amorphous InGaZnO4 of low density (4.75 g/cm³), O atom (bonded to 2 In, 1 Ga and 1 Zn; 3.06 Å from the defect) at interstitial H (charge -1; as a hydroxyl; nearest metals Zn at 2.5 Å, In at 2.6 Å, Zn at 2.6 Å, In at 3.0 Å and Zn at 3.0 Å) / HSE06 on r2SCAN geometries (remark: such values missed their lab check; a learned potential made the glass; it may ionize in a larger cell; metals trap two of the electrons, and in HSE06 such forms are almost never as stable as charge +1) / ¹⁷O C_Q: -2.87 MHz
transition state 1 of the Si(NH$_{2}$)$_{3}$-NHSiH$_{3}$ + H$_{2}$F$_{3}$⁻ reaction in water (Si-N cleavage, silicon nitride cluster model), 3 further explicit waters, etchant at 1 mol/L, associative path; at this point: Si-F forms / ωB97M-V/SMD//B3LYP-D4 / Wiberg bond index (WBI) for the Si-N bond to the departing group: 0.82 / central Si atomic charge (IAO): 1.75 e / q$_{IAO}$(leaving N): -1.17 e / Wiberg bond index of the forming Si–F bond: 0.16